Simulation summary

According to DFT-r2SCAN, tetragonal TiIrRh2 (space group P4/mmm) (remark: doubtful) has an E_mix (ref. TiIr3 and TiRh3, both Pm-3m) of -3.513 meV atom⁻¹.
At the RPA@r2SCAN level, tetragonal Ti2IrRh5 (space group I4/mmm) shows an E_mix (ref. TiIr3 and TiRh3, both Pm-3m) of -15.83 meV atom⁻¹.